Calculated properties

Formula, System, Theory, Restoring force F acting on the recoiling H atom at 2.03 fs [eV/Å], Restoring force F acting on the recoiling H atom at 4.58 fs [eV/Å], Restoring force F acting on the recoiling H atom at 8.29 fs [eV/Å], Restoring force F acting on the recoiling H atom at 13.4 fs [eV/Å]
"HCl-modified H-Si(110) (originally one H on each top Si, 2.4 HCl/nm² added)", "recoil ejection of H from the surface, T = 0 K, cell area A = 1.25 nm², E_recoil = 4.033 eV, outward and ⊥ surface, outermost H bound to 1 surface Si, single trajectory", r²SCAN molecular dynamics, 2.93, 2.65, 0.99, 0.44